First-principles data

triclinic Hf2Se4IBr3 (P1) was studied in vdW-DF-cx (remark: doubtful: it includes the strain energy of another functional's geometry), where its energy of mixing from HfSe2I2 and HfSe2Br2 in the C2/m structure equals 6.637 meV/atom.